DFT results

formula & symmetry & system & functional & result \\
\hline
beta-As2Te3 & R-3m & sheet, 1 layer & MVS & hole conductivity effective mass (directional harmonic mean) 0.379 mₑ \\
Ga4SnSb2Te & I-42m & Se substituting for Te, 1 in 4 & MACE-MPA-0 (machine-learned potential) & substitution energy E$_{sub}$ -0.17 eV \\